Computed values

[DFT-PBE] bcc Ni: net moment = 0.5 μB/atom; vs lab value: Ni (bcc, Im-3m): saturation moment per atom = 0.52 μB (film under 3.5 nm thick on GaAs(001))